{"formula": "gas-phase reaction VMe4 → VMe3 + Me", "xc": "a collision-limit estimate on PBE0-D3(BJ)", "remark": "not checked against measurements", "common logarithm of an upper bound on the high-pressure-limit rate constant in s⁻¹ at 300 °C": -1.3, "common logarithm of an upper bound on the high-pressure-limit rate constant in s⁻¹ at 400 °C": 1.5}